First-principles data

r2SCAN predicts that RhPtZnIn (No. 216) has an imaginary part of the dielectric constant due to interband transitions at 3 eV of 13 and an imaginary part of the dielectric constant due to interband transitions at 5 eV of 6.8.
r2SCAN gives TaFeCoGa (No. 216) an enthalpy of formation of -0.26 eV/atom.
HSE06 predicts that C3H6F3O3SSe2 (P-1) has a theoretical direct band gap of 1.93 eV and a theoretical Eg^SOC of 1.94 eV.
r²SCAN+rVV10 predicts that K8As2Te (No. 71) has a Te 5s electron count per atom (filled states) of 1.8, a centroid of the occupied Te 5s PDOS (E_VBM = 0) of -10.56 eV, a Te 5p electron count per atom (filled states) of 5.3 and a centroid of the occupied Te 5p PDOS (E_VBM = 0) of -2.21 eV.
r2SCAN predicts that Na6WO6 (No. 148) has a distance to the convex hull of 5 meV per atom, a cohesive energy of 4.40 eV/atom, a mass density of 4.17 g/cm3 and an E_form (SOC) of -1.977 eV/atom.
r²SCAN+rVV10 gives Tl2SeBr2Cl4 (No. 139) a theoretical minimum direct band gap with spin-orbit coupling of 2.35 eV.
r²SCAN+U gives YCrO3 (Pnma) a Néel point of 71 K, a mean-field ordering temperature of 99 K, a TCW of -102 K, a spin wave (SW) bandwidth WSW of 18 meV and a maximum magnon velocity v_max of 6.1 km s⁻¹. Experiment gives YCrO3 (Pnma) a Néel temperature of 142 K (orthorhombic).
r2SCAN predicts that Ra3ZnNb2O9 (No. 164) has an ab-plane effective electron mass of 1.1 mₑ and an electron effective mass along c of 2.2 mₑ.
r2SCAN gives Ni21Sn2P6 (No. 225) a bulk modulus B0 of 204 GPa.
r2SCAN predicts that CoRuP (F-43m) has a R(450 nm) of 43 %, a R(550 nm) of 56 %, a R(633 nm) of 55 % and a R(650 nm) of 57 %.
r²SCAN+rVV10 gives Cs3Ca2At2Cl5 (No. 139) a Cs 5p electron count per atom (filled states) of 6.0, a centroid of the occupied Cs 5p PDOS (E_VBM = 0) of -7.20 eV, an At 6p electron count per atom (filled states) of 5.7, a centroid of the occupied At 6p PDOS (E_VBM = 0) of -0.52 eV, a Cl 3p electron count per atom (filled states) of 5.8 and a centroid of the occupied Cl 3p PDOS (E_VBM = 0) of -2.53 eV.
r2SCAN predicts that NaBaB9O15 (No. 161) has a magnitude of CQ(Ba) of 82.8 MHz and a highest ν_NQR(Ba) of 41.4 MHz.
r2SCAN gives La6Ni2N (P21/c) a net spin moment of 0.03 μB per atom.
r2SCAN predicts that Y2Cu2Si3 (Cmcm) has a R(450 nm) of 51 %, a R(550 nm) of 51 %, a R(633 nm) of 49 % and a R(650 nm) of 50 %.
r2SCAN gives the 119Sn Mössbauer spectrum of Rh4Zn2SnGe (No. 123) a chemical isomer shift of tin relative to SnO2 or CaSnO3 of 1.21 mm/s, a Sn quadrupole splitting of 0.43 mm/s, an EFG Vzz (Sn) of -5.14 ×10²¹ V/m² and an asymmetry parameter η of the Sn EFG tensor of 0.00.
r2SCAN predicts that Ba6AgAu3 (No. 11) has an enthalpy of formation of -0.53 eV/atom.
r2SCAN gives Li3CrV2Se6 (No. 12) a μ_0M_s of 0.37 T and a spin polarization at the Fermi level of 100 %.
r2SCAN predicts that LiAu6In (No. 187) has an interband ε2 averaged over 800–2500 nm of 43.
HSE06 predicts that Fr2NaLuCl6 (No. 225) has a theoretical direct band gap of 6.73 eV, a theoretical Eg^SOC of 6.71 eV and a theoretical minimum direct band gap with spin-orbit coupling of 6.71 eV.
r²SCAN+rVV10 predicts that C9H12BNO4 (P21) has an average QTAIM atomic volume of C of 9.2 Å³, an average QTAIM atomic volume of H of 4.2 Å³, an average QTAIM atomic volume of B of 1.9 Å³, an average QTAIM atomic volume of O of 17.4 Å³ and an average QTAIM atomic volume of N of 12.7 Å³.
r²SCAN + spin-orbit coupling predicts that TlSb(CO3)2 (C2/c) has a valence-band spin-splitting energy of 0.00 meV, a k-linear spin-splitting coefficient of the valence band of 0.00 eV Å, a conduction-band spin splitting of 0.00 meV and a linear spin-splitting coefficient of the conduction band of 0.00 eV Å.
r2SCAN gives Ba4Mg3Al (No. 123) an unscreened intraband plasma energy of 3.21 eV, a minimum principal-axis bare plasma energy ħω_p,min of 2.50 eV, an energy of the lowest-lying plasmon of 8.51 eV, a −ε1/ε2 at 633 nm of 0.17, a solar absorptance of an opaque sample of 41 % and a visible transmittance T_vis at a film thickness of 10 nm of 36 %.
r2SCAN predicts that CuInHfSe4 (Imma) has a m*_DOS (electrons) of 0.29 mₑ, an electron effective density of states (Nc) at room temperature of 3.9e+18 cm⁻³, an energy separation to the next conduction band of 0.34 eV, an effective mass (holes) of 0.56 mₑ, a density of states effective mass of holes of 0.84 mₑ and a hole effective density of states (Nv) at room temperature of 1.9e+19 cm⁻³.
r²SCAN+rVV10 predicts that AuS2Cl2 (No. 2) has an effective mass of electrons at an angle of 18° to [111] of 0.65 mₑ, an effective mass of electrons at an angle of 23° to [1−11] of 1.8 mₑ and an effective mass of electrons at an angle of 13° to [110] of 15 mₑ.
r2SCAN predicts that VGe (No. 198) (remark: metallic, and in good metals electrons carry most of the heat) has an electronic contribution to the thermal conductivity at room temperature (Wiedemann–Franz law) of 23 W/mK, a B/G of 2.16, a longitudinal sound velocity of 6.12 km s⁻¹, a shear-wave speed cs of 3.27 km s⁻¹, an average sound velocity of 3.66 km s⁻¹, a Debye temperature of 450 K and a minimum phonon thermal conductivity of 1.2 W/mK.
r2SCAN predicts that Ca3Ir2Si3 (Cmcm) has a Ca 3d PDOS at EF (states/eV/Ca atom) of 0.33, an Ir 5d PDOS at EF (states/eV/Ir atom) of 0.44 and a Si 3p PDOS at EF (states/eV/Si atom) of 0.49.
r²SCAN+U gives Cs2LiCeCl6 (Fm-3m) a m*_DOS (electrons) of 22 mₑ, an electron effective density of states (Nc) at room temperature of 2.6e+21 cm⁻³, a gap to the next-higher conduction band in the same spin channel of 0.00 eV, an energy separation to the opposite-spin conduction band minimum of 0.86 eV, a density of states effective mass of holes of 25 mₑ and a hole effective density of states (Nv) at room temperature of 3.2e+21 cm⁻³.
r²SCAN+rVV10 predicts that La6P5F (No. 12) has an elastic modulus c11 of 126 GPa, an elastic modulus c12 of 38.9 GPa, an elastic modulus c13 of 50.7 GPa, an elastic modulus c22 of 127 GPa, an elastic modulus c23 of 51.1 GPa and an elastic modulus c33 of 115 GPa.
r2SCAN predicts that YPdAl3 (P21/m) has an electronic density of states at the Fermi level N(EF) of 0.37 per eV per atom.
r2SCAN gives LaAu3Al2 (No. 65) a real relative permittivity (n² − k²) at 633 nm of -1.1 and an optical dielectric constant (imaginary part, 633 nm) of 17.
r2SCAN gives Li2La2Rh4B (No. 139) an average QTAIM atomic volume of Li of 3.4 Å³, an average QTAIM atomic volume of La of 20.2 Å³, an average QTAIM atomic volume of Rh of 22.9 Å³ and an average QTAIM atomic volume of B of 10.2 Å³.
r²SCAN+rVV10 predicts that C12H18N4O (P-1) has an average QTAIM atomic volume of C of 9.4 Å³, an average QTAIM atomic volume of H of 6.2 Å³, an average QTAIM atomic volume of O of 15.8 Å³ and an average QTAIM atomic volume of N of 11.6 Å³.